First-principles data

| crystal | system | functional | remark | minimum nonbonded O(ads)···Si(surf) distance [Å] | largest N-N bond length change upon adsorption [Å] | largest adsorption-induced change in N-O bond length [Å] |
|---|---|---|---|---|---|---|
| adsorbed N2O on a dried amorphous SiO2 surface having strained, exposed Si atoms and 1.4 free OH groups per nm² | not dissociated, surface concentration 0.69E14 cm-2 | r2SCAN+rVV10 | one small patch, and a learned potential made the glass; the surface is metastable, as it has a lower form | 3.20 | -0.003 | 0.001 |